Computed values

Formula & Case & Method & Remark & Shortest Hf–W distance between the molecule and the surface (Hf in the molecule, W in the surface) [Å] & Shortest N–W distance between the molecule and the surface (N in the molecule, W in the surface) [Å] & Height of the precursor's Hf relative to the undisturbed layer's topmost non-H atom [Å] & Q_Bader(adsorbate) [e] \\
\hline
bare W(110) & tetrakis(dimethylamido)hafnium adsorbed on a full inhibitor layer of (3-aminopropyl)triethoxysilane (bound by APTES → SiC7H18NO2* + C2H5O*; 1.3 per nm²), less one molecule per cell,, 1.48 nm² cell & r²SCAN+rVV10 & the inhibitors move aside, over an unknown barrier & 3.13 & 2.24 & -1.7 & -0.32 \\